Crystal  Case  Functional  Remark  Result
adsorbate-free Si(100) with buckled Si-Si dimers in a p(2×2) arrangement  C atom (in C5H7O; bonded to O and 2 C) of reacted acetylacetone (enol) (split into C5H7O (on Si) and OH (on Si)), coverage 0.85 per nm²  HSE06 ΔSCF on r2SCAN+rVV10 geometries  not checked against measurements; other products may be lower; less sure, as electrons probably drifted into a level that the hole pulls down  core-level C 1s binding-energy shift (relative to C bonded to O and 2 C in gaseous Hacac, 1.25, 1.43 and 1.50 Å from its heavy neighbours) -1.46 eV
clean (0001) surface of ruthenium  reaction [C4H9S]* + HfCpCl3 → Cl* + [C4H9S]Hf(C5H5)Cl2 (HfCpCl3 = trichloro(cyclopentadienyl)hafnium) at a full inhibitor layer of butanethiol (bound by BuSH → C4H9S* + ½ H2; 5.7 per nm²), 1.57 nm² cell, gas at 10 Pa  transition-state theory on optB88-vdW//r2SCAN+rVV10  not checked against measurements; from a constrained structure, not a true saddle; with estimated vibrations  Arrhenius activation energy of the reaction from the adsorbed state (250 °C) 4.53 eV; log10 of the rate constant of the reaction from the adsorbed state in s⁻¹ (250 °C) -31.6; log10 of the reaction probability per collision (250 °C) -44.3
Al at the Σ5 CSL twist boundary on the (001) plane of fcc Cu  substituting for Cu, 3.13 solute atoms per nm²  r2SCAN  -  shortest Al-Cu distance 2.63 Å; Bader charge of the Al solute 1.47 e; expansion normal to the boundary, relative to the clean one 0.06 Å
bare Mo(110)  reaction Ru(EtCp)2 → Ru(EtCp)* + EtCp* (Ru(EtCp)2 = bis(ethylcyclopentadienyl)ruthenium) at a full inhibitor layer of butanal (bound by butanal → C4H7O* + ½ H2; 5.9 per nm²), less one molecule per cell,, 1.54 nm² cell  optB88-vdW//r2SCAN+rVV10  not checked against measurements; from a constrained structure, not a true saddle; the inhibitors move aside, over an unknown barrier  transition-state energy (relative to the separated reactants) 6.21 eV; activation barrier (from the adsorbed state) 7.11 eV; shift of the transition-state energy by the inhibitor (inhibited less uninhibited surface, each at its best site) 8.38 eV
one W atom on free-standing pristine monolayer h-BN, at 2% biaxial tension  -  HSE06+rVV10 on r2SCAN+rVV10 geometries  the same calculation in r2SCAN+rVV10 missed its lab check; the top is a crossing of two electronic states  energy relative to the free atom (at the transition state for passing through) 3.97 eV
gas-phase ion-pair formation e⁻ + SiEtCl2 → SiCl2⁻ + C2H5⁺ + e⁻  -  r2SCAN-D4//ωB97X-D3(BJ)  not checked against measurements  thermochemical threshold energy at 0 K 8.90 eV
iPrOH adsorbed on bare MgO(100)  coverage 0.71 per nm², intact  rev-vdW-DF2//r2SCAN+rVV10  -  adsorption energy (negative if bound) -0.70 eV
atomic F adsorbed on α-cristobalite SiO2(101) with 4.9 single silanols per nm²  coverage 0.61 per nm²  RPBE-D3//r2SCAN+rVV10  the same calculation in r2SCAN+rVV10 missed its lab check; at best metastable, as a reacted form is lower in r2SCAN+rVV10; a bond of the surface opens  adsorption energy (negative if bound) -1.08 eV; adsorption energy (against half a free F2 molecule) -0.11 eV
TiH₂ + O⁻ channel of DEA to gaseous Ti(O)H₂  -  ωB97M-V//ωB97X-D3(BJ)  not checked against measurements; unsure, as CCSD(T) disagrees  thermochemical threshold energy at 0 K 5.25 eV
gas-phase dissociation Mo(EtCp)(CO)(NO)⁻ → Mo(EtCp)(CO) + NO⁻  -  ωB97M-V//ωB97X-D3(BJ)  not checked against measurements  dissociation energy at 0 K 4.35 eV
Pca2₁ ZrO₂ with 6.25% Gd on cation sites, compensated by vacancies on 1.56% of O sites  (111) film at +2% biaxial strain, one quasi-random Zr30Gd2O63 cell, uniform polarization reversal with the polar and spacer layers swapping roles  PBEsol  the same calculation in r2SCAN+rVV10 missed its lab check; real films switch at far lower fields  intrinsic coercive field from the path's steepest slope (forward) 3.1 MV/cm; intrinsic coercive field from the path's steepest slope (backward) 4.1 MV/cm
Si-O bond-breaking reaction in wet etching of As-doped oxide (modeled as a Si(OH)₃-OAs(OH)₂ cluster) by aqueous OH⁻  3 further explicit waters, etchant at 1 mol/L, associative path  PBE0-D3(BJ)/SMD//B3LYP-D4  this method missed its lab check; the change with temperature is unreliable  log10 of the Eyring rate per bond in s⁻¹ (80 °C, 1 mol/L of etchant) 6.0
SiCl₃N(CH₃)₂(ads) → SiCl₂N(CH₃)₂(ads) + Cl(ads) on CoSi(100) with mixed Co/Si termination  -  optB88-vdW//rev-vdW-DF2  the same calculation in rev-vdW-DF2 missed its lab check; an adsorbed state has a lower form, perhaps behind a barrier; DFT didn't follow the whole path  activation barrier from the adsorbed reactant 0.29 eV
amorphous Al₂O₃ with 7.2 OH/nm²  reaction C3H9OSi* + H2O → C3H10OSi + OH* at a full inhibitor layer of (dimethylamino)trimethylsilane (bound by SiMe3(NMe2) + H* → SiC3H9* + C2H7N; 2.7 per nm²), 1.11 nm² cell, gas at 10 Pa  transition-state theory on r2SCAN+rVV10  this method missed its lab check on layers' densities and losses; one patch of a glass that a learned potential made; other bonds change too; the slab has a lower form  Arrhenius activation energy of desorption of the gaseous product (250 °C) 0.75 eV; log10 of the prefactor of desorption of the gaseous product in s⁻¹ (250 °C) 18.2; log10 of the rate constant of desorption of the gaseous product in s⁻¹ (250 °C) 11.0
4H-SiC  zirconium dopant on a carbon site (Zr_C), on the 2a site with 4 Si neighbours at a mean 1.89 Å  r2SCAN with HSE06 band edges  less sure for a partly filled d or f shell; an unsure finite-size correction; the host's gap may be too narrow  transition level above valence band (+3/+2) 0.98 eV; transition level below conduction band (+3/+2) 2.16 eV
CH4 adsorbed on hydroxylated monoclinic HfO2(-111), with 2.3 terminal OH, 2.3 bridging OH and 2.3 H2O per nm²  coverage 0.76 per nm², intact  r2SCAN+rVV10  -  deformation energy of the surface 0.01 eV; deformation energy of the adsorbate 0.00 eV; interaction energy of the deformed adsorbate and surface -0.25 eV; nonlocal dispersion term of the adsorption energy -0.14 eV; zero-point energy change on adsorption 0.03 eV; highest harmonic wavenumber of the adsorbate 3150 cm-1